Computed values

r2SCAN on r2SCAN+rVV10 geometries predicts that an O atom (bonded to N of the surface) of reacted O3 (split into HO2 (with H from the slab, on Hf) and H2NO (with NH2 from the slab, with no bond to the surface)) on aminated monoclinic HfO2(001), with 3.8 bridging NH2 and 3.8 bridging OH per nm² (coverage 0.95 per nm²) (remark: the surface is metastable, as it has a lower form; other products may be lower) has a Bader charge of O (ground state) of -0.44 e.